According to r2SCAN, an extra Sc atom in porous organosilicate glass (SiCOH) with two methyl groups to three Si (charge +2, mean over cells' lowest sites) (remark: this method missed its lab check; the glass is a bond-switching model) has a first-neighbour distance of the Sc atom of 2.28 angstrom.